DFT results

r²SCAN gives the (110) facet of hafnium selenide (Hf5Se4) in I4/m (14.6 Å thick layer) a near-Fermi-level density of states (DOS, window half-width ≈ 0.2 eV) of 0.469 states/eV per atom. GGA-PBEsol gives Ge at a substitutional site in hcp Al (2.08% Ge doping) a near-Fermi-level density of states (DOS, window half-width ≈ 0.4 eV) of 0.444 states/eV per atom.